Computed values

According to r2SCAN+rVV10//rev-vdW-DF2, the reaction PtF6(g) + 3 Zn(C2H5)2(g) → Pt(s) + 3 Zn(g) + 6 C2H4(g) + 6 HF(g) (remark: this method missed its lab check, putting depositions too far uphill) has a reaction energy without zero-point or thermal corrections of -0.72 eV, a reaction free energy at 200 °C with each gas at 1 bar of -8.04 eV, a reaction free energy at 300 °C with each gas at 1 bar of -9.47 eV and a reaction free energy at 400 °C with each gas at 1 bar of -10.89 eV.
At the RPBE//rev-vdW-DF2 level, the reaction 5 Ti(CH3CH(CH3)O)4(g) + 12 SiHCl3(g) → Ti5Si3(s) + 9 SiCl4(g) + 20 CH3C(CH3)O(g) + 16 H2(g) (remark: this method missed its lab check, putting depositions too far uphill) shows a reaction energy without zero-point or thermal corrections of 24.68 eV, a reaction free energy at 200 °C with each gas at 1 bar of 1.55 eV, a reaction free energy at 300 °C with each gas at 1 bar of -2.50 eV and a reaction free energy at 400 °C with each gas at 1 bar of -6.54 eV.
At the rev-vdW-DF2 level, the reaction Cu(hfac)(cod)(g) + 4/3 (CH3)3CNH2(g) → Cu(s) + 11/8 cyclo[CHCHCHCHCHCHCHCH](g) + 4/3 CH3C(CH2)CH3(g) + 2 CO(g) + 2/3 N2(g) + 6 HF(g) (cod: 1,5-cyclooctadiene, hfac: hexafluoroacetylacetonate) (remark: this method missed its lab check, putting depositions too far uphill) shows a reaction energy without zero-point or thermal corrections of 4.14 eV, a reaction free energy at 200 °C with each gas at 1 bar of -3.33 eV, a reaction free energy at 300 °C with each gas at 1 bar of -4.73 eV and a reaction free energy at 400 °C with each gas at 1 bar of -6.13 eV.
According to optB88-vdW//rev-vdW-DF2, the reaction Ir(hfac)(CO)2(g) + 1/2 SiH(CH3)3(g) → Ir(s) + 1/2 Si(CH3)3(OC(CF3)(CHC(CF3)(O)))(g) + 1/2 Hhfac(g) + 2 CO(g) (Hhfac: hexafluoroacetylacetone (enol), hfac: hexafluoroacetylacetonate) (remark: this method missed its lab check, putting depositions too far uphill) has a reaction energy without zero-point or thermal corrections of 0.87 eV, a reaction free energy at 200 °C with each gas at 1 bar of -0.32 eV, a reaction free energy at 300 °C with each gas at 1 bar of -0.55 eV and a reaction free energy at 400 °C with each gas at 1 bar of -0.78 eV.
According to r2SCAN+rVV10//rev-vdW-DF2, the reaction Ti(N(CH3)2)3Cp(g) + 2 SiH2Cl2(g) → TiSi2(s) + CpH(g) + 3 CH3NCH2(g) + H2(g) + 4 HCl(g) (remark: this method missed its lab check, putting depositions too far uphill) has a reaction energy without zero-point or thermal corrections of 7.86 eV, a reaction free energy at 200 °C with each gas at 1 bar of 3.29 eV, a reaction free energy at 300 °C with each gas at 1 bar of 2.45 eV and a reaction free energy at 400 °C with each gas at 1 bar of 1.62 eV.
According to rev-vdW-DF2, the reaction Ni(tmeda)Cl2(g) + 3 SiH4(g) → NiSi2(s) + tmeda(g) + SiCl2(g) + 6 H2(g) (tmeda: tetramethylethylenediamine) (remark: this method missed its lab check, putting depositions too far uphill) has a reaction energy without zero-point or thermal corrections of -0.99 eV, a reaction free energy at 200 °C with each gas at 1 bar of -3.70 eV, a reaction free energy at 300 °C with each gas at 1 bar of -4.19 eV and a reaction free energy at 400 °C with each gas at 1 bar of -4.70 eV.
At the rev-vdW-DF2 level, the reaction Mo(acac)3(g) + 3/4 (CH3)3CNH2(g) → Mo(s) + 3/4 CH3C(CH2)CH3(g) + 3/4 CH3CN(g) + 21/4 C2H4(g) + 3 CO2(g) (acac: acetylacetonate) (remark: this method missed its lab check, putting depositions too far uphill) shows a reaction energy without zero-point or thermal corrections of 5.84 eV, a reaction free energy at 200 °C with each gas at 1 bar of -0.73 eV, a reaction free energy at 300 °C with each gas at 1 bar of -1.97 eV and a reaction free energy at 400 °C with each gas at 1 bar of -3.20 eV.
According to optB88-vdW//rev-vdW-DF2, the reaction Cu(hfac)2(g) + 2 Al(CH3)3(g) + 21/2 H2(g) → CuAl(s) + Al(hfac)(CH3)2(g) + CH3CCH(g) + C2H4(g) + 4 CH4(g) + 2 H2O(g) + 6 HF(g) (hfac: hexafluoroacetylacetonate) (remark: this method missed its lab check, putting depositions too far uphill) has a reaction energy without zero-point or thermal corrections of -8.29 eV, a reaction free energy at 200 °C with each gas at 1 bar of -8.54 eV, a reaction free energy at 300 °C with each gas at 1 bar of -8.90 eV and a reaction free energy at 400 °C with each gas at 1 bar of -9.22 eV.
According to r2SCAN+rVV10//rev-vdW-DF2, the reaction 1/2 [NiCl2]2(g) + 5 SiH2Cl2(g) → NiSi(s) + 4 SiHCl3(g) + 3 H2(g) (remark: this method missed its lab check, putting depositions too far uphill) has a reaction energy without zero-point or thermal corrections of -3.49 eV, a reaction free energy at 200 °C with each gas at 1 bar of -3.91 eV, a reaction free energy at 300 °C with each gas at 1 bar of -3.97 eV and a reaction free energy at 400 °C with each gas at 1 bar of -4.05 eV.
At the RPBE//rev-vdW-DF2 level, the reaction Hf(CH3O)(MeCp)2(CH3)(g) + 1/2 Si2H6(g) → HfSi(s) + 2 cyclo[C(CH2)CHCHCHCH](g) + HCHO(g) + 5/2 H2(g) + CH4(g) (remark: this method missed its lab check, putting depositions too far uphill) shows a reaction energy without zero-point or thermal corrections of 3.93 eV, a reaction free energy at 200 °C with each gas at 1 bar of 0.26 eV, a reaction free energy at 300 °C with each gas at 1 bar of -0.40 eV and a reaction free energy at 400 °C with each gas at 1 bar of -1.05 eV.
According to rev-vdW-DF2, the reaction 1/2 W(s) + HI(g) → 1/2 WI2(s) + 1/2 H2(g) (remark: not checked against measurements) has a reaction energy without zero-point or thermal corrections of -0.63 eV, a reaction free energy at 200 °C with each gas at 1 bar of -0.16 eV, a reaction free energy at 300 °C with each gas at 1 bar of -0.07 eV and a reaction free energy at 400 °C with each gas at 1 bar of 0.02 eV.
At the optB88-vdW//rev-vdW-DF2 level, the reaction Ru(Me-amd)2(CO)2(g) + Al(CH3CH(CH2)CH3)3(g) → RuAl(s) + 3 CH3C(CH2)CH3(g) + 4/3 CH3CCH(g) + 4 HCN(g) + 2 CO(g) + 35/6 H2(g) (Me-amd: N,N'-dimethylacetamidinate) (remark: this method missed its lab check, putting depositions too far uphill) shows a reaction energy without zero-point or thermal corrections of 12.26 eV, a reaction free energy at 200 °C with each gas at 1 bar of 0.63 eV, a reaction free energy at 300 °C with each gas at 1 bar of -1.39 eV and a reaction free energy at 400 °C with each gas at 1 bar of -3.42 eV.